First-principles data

Q: What does HSE06 give for interstitial hydrogen paired with an oxygen self-interstitial in baddeleyite-type HfO<sub>2</sub>?
A: The binding energy of the complex for Fermi level in the middle of the gap (energy released on pairing) is 1.10 eV, the binding energy of the complex for Fermi level at the conduction band minimum (energy released on pairing) is -0.10 eV and the binding energy of the complex for neutral pair from neutral constituents (energy released on pairing) is 3.17 eV.